Simulation summary

PET-OMAD-S (machine-learned potential) predicts that AgCuHgSnS4 in I-4 has a ΔH_f of -0.3 eV/atom.
rev-vdW-DF2 gives In2AlAs3 in I4/mmm a calculated band gap E_g of 0.0 eV.
r2SCAN meta-GGA predicts that cubic Y₄CaSrO₈ in F4̄3m, no. 216 (under biaxial strain of -2.4% in the (001) plane, other dimensions fixed) has a strain-induced change in total energy of 16.44 meV atom⁻¹ and an average in-plane stress (tensile positive) of -6.708 GPa.
PET-MAD-S 1.6+D3(BJ) (machine-learned potential) gives orthorhombic CdLaCsSe₃ in Cmcm, no. 63 a cell volume per atom of 33 Å^3/atom.
HSE06 hybrid DFT predicts that monoclinic AlBi₂S₄Cl in C2/m, no. 12 (P = 1.5 GPa) has a cell volume per atom of 22 Å^3/atom.
r2SCAN meta-GGA predicts that tetragonal Fe₄Mn₂SiGe in P4/mmm, no. 123 (remark: doubtful: it relaxed to a cell whose proportions differ from the given one's by over 8%) has an elastic constant C13 of 131.8 GPa, an elastic constant C33 of 306.2 GPa, an elastic constant C44 of 101.2 GPa, a maximum local spin moment of 3.038 μB, a ν_VRH of 0.309 and a polycrystalline longitudinal elastic wave velocity v_l of 5.677 km s⁻¹.
PET-OMat-S (machine-learned potential) gives Cs2FeSe2 in Ibam a cell volume per atom of 37 Å^3/atom.
GGA-PBEsol predicts that monoclinic Pb₂BaCs₂Te₄ in C2/m, no. 12 (sheared by +1.2% between the [001] and [010] axes) has a directionally averaged hole effective mass (harmonic mean) of 0.997 m₀, a strain-induced change in total energy of 0.103 meV atom⁻¹ and a τ_shear of 0.084 GPa.
PBE0 gives SrCrO2 in P4/mmm a maximum local spin moment of 3.431 μB.
r2SCAN meta-GGA gives VBr3 in C2/m (spins alternating (001) planes) a magnetization M of 0.0 Bohr magnetons per atom.
r2SCAN meta-GGA gives orthorhombic GaRbTe₂ in Ama2, no. 40 (remark: doubtful) a directionally averaged hole effective mass (harmonic mean) of 0.855 m₀.
PET-OMat-S (machine-learned potential) predicts that tetragonal NiCuZr₄ in I422, no. 97 has a cell volume per atom of 19 Å^3/atom.